Computed values

With r²SCAN, we obtain for an O atom (bonded to 1 In, 1 Ga and 2 Zn at 1.87 to 2.19 Å) in low-density non-crystalline InGaZnO4 (mass density 5.24 g/cm³) (defect-free, quenched sample 2) (remark: such values missed their lab check; a learned potential made the glass) a quadrupole coupling C_Q of ¹⁷O of -2.32 MHz and a field-gradient asymmetry η of 0.42.